WC gives trigonal AgAuIn2 in P-3m1 (lattice fixed to that of PdAuIn2) a calculated band gap of 0.0 eV.
PET-MAD-S 1.6 (machine-learned potential) gives SrSnTe2 in Cm a formation enthalpy of -1.2 eV atom⁻¹.
DFT-HSE06 gives tetragonal ZrMoN in P4/nmm (at 12 gigapascals) an electronic density of states near the Fermi level (within about 0.2 eV) of 0.303 states/eV per atom.
DFT-r2SCAN predicts that orthorhombic CdZnSSe in Pmm2 has a length of lattice vector a of 4.029 Å, a unit-cell edge length b of 4.079 Å, a c-axis length of 5.830 Å, a calculated density of 5.006 g/cc, an average nearest-neighbour interatomic distance of 2.436 Å and a shortest Se nearest-neighbour distance of 2.457 Å.
r2SCAN+D3(BJ) gives tetragonal Cs2SbO3F in I4mm (remark: doubtful: it includes the strain energy of another functional's geometry) a formation enthalpy of -2.0 eV atom⁻¹.
DFT-HSE06 gives tetragonal ZrNbCB in P4/mmm a calculated band gap of 0.0 eV.
DFT-HSE06 predicts that KHI2 in C2/c has a calculated minimum direct energy gap of 5.058 eV.
DFT-PBEsol gives LiAgSe in F-43m a formation enthalpy of -0.6 eV atom⁻¹.
DFT-PBEsol predicts that orthorhombic Hf4BN in Cmmm has an electronic density of states near the Fermi level (within about 0.2 eV) of 0.580 states/eV per atom, an isotropic shear modulus μ (Hill approximation) of 85.25 GPa, a VRH Young's modulus of 219.9 GPa, a direction-averaged ωp of 3.664 eV, a mean ρ0 × λ over crystal directions of 14.25 10⁻¹⁶ Ω m² and a Poisson's ratio (Hill) of 0.289.
DFT (LDA) gives tetragonal Ca2NiAuN in P4/mmm a calculated band gap of 0.0 eV.
SOGGA predicts that AlB2-type yttrium disilicide (remark: without LO-TO splitting) has an ω_max(Γ) of 429 cm^-1.
DFT-r2SCAN predicts that monoclinic gallium niobate in P2/c has a CBM effective mass of 1.08 m₀.
r2SCAN+D3(BJ) gives triclinic N2IBrCl2 in P-1 a formation enthalpy of -0.2 eV atom⁻¹.
DFT-r2SCAN gives NiCuGa2 in I-4m2 an electronic density of states near the Fermi level (within about 0.2 eV) of 0.325 states/eV per atom and an average electron speed at the Fermi level of 7.111 10⁵ m/s.
DFT-PBEsol predicts that trigonal Cd6S2SeTe3 in P3m1 has a calculated band gap of 0.0 eV.
DFT-HSE06 gives cubic Nb6RhNi in Pm-3 (remark: without LO-TO splitting) an ω_max(Γ) of 317 cm^-1.
r2SCAN+rVV10 predicts that rhombohedral Pb4SnSTe4 in R-3m (biaxially strained by -1% in the (10-10) plane) has an atomic volume of 32 Å3/atom.
DFT (LDA) predicts that trigonal Al3PAs2 in P3m1 (at 6 gigapascals) has a calculated band gap of 1.1 eV.
rev-vdW-DF2 predicts that Ag2HgSiS2Se2 in C2 has a formation enthalpy of -0.3 eV atom⁻¹.
DFT-r2SCAN gives thortveitite (scandium disilicate) in C2/m (biaxially strained by +1.2% in the (001) plane) (remark: without LO-TO splitting) an ω_max(Γ) of 1143 cm^-1.
DFT-PBEsol gives tetragonal NaBe4As3 in P4/mmm (remark: without LO-TO splitting) an ω_max(Γ) of 559 cm^-1.
PET-OMAD-S (machine-learned potential) predicts that tetragonal La3Ga in I4/mmm has a formation enthalpy of -0.4 eV atom⁻¹.
DFT-PBEsol gives hexagonal Hf4GaSnN2 in P-6m2 a formation enthalpy of -1.2 eV atom⁻¹.
DFT-PBEsol gives rhombohedral Ga6NP4As in R3 a transverse sound velocity vt of the polycrystalline aggregate of 3.407 km s⁻¹ and a Debye characteristic temperature from elastic data of 424.4 K.
MACE-MPA-0+D3(BJ) (machine-learned potential) predicts that tetragonal TiSi2C3 in I-4m2 has an isotropic shear modulus μ (Hill approximation) of 71.64 GPa, a VRH Young's modulus of 190.2 GPa, a C11 of 332.4 GPa, a C12 of 58.77 GPa, a C13 of 155.2 GPa and a C33 of 248.8 GPa.
DFT-r2SCAN gives Lu5TlWO12 in P1 a formation enthalpy of -3.2 eV atom⁻¹.
PBEsol+SOC predicts that tetragonal FePt4 in I4/m has an electronic density of states near the Fermi level (within about 0.2 eV) of 1.227 states/eV per atom, a largest local magnetic moment (spin contribution) of 3.072 Bohr magnetons and a highest atom-resolved orbital moment mL in absolute value of 0.038 Bohr magnetons.
DFT-HSE06 gives rhombohedral Ge3Sn6C in R3m an atomic volume of 27 Å3/atom.
MS2 predicts that orthorhombic In5GaP4Sb2 in C222 (remark: doubtful: the gap is so narrow that the bands may be inverted) has a harmonic mean of the directional hole effective masses of 0.081 m₀.
PET-OMat-S (machine-learned potential) gives cubic NiAl7 in Fm-3m an isotropic shear modulus μ (Hill approximation) of 29.84 GPa, a VRH Young's modulus of 80.61 GPa, a C11 of 144.3 GPa, a C12 of 63.06 GPa, a C44 of 24.23 GPa and a Poisson's ratio (Hill) of 0.351.
PET-OMat-S (machine-learned potential) gives tetragonal AgNiZn2 in P4/mmm a formation enthalpy of -0.1 eV atom⁻¹.
DFT-PBEsol gives orthorhombic In4AlP4As in Imm2 (biaxially strained by +1.5% in the (010) plane) a calculated minimum direct energy gap of 0.579 eV.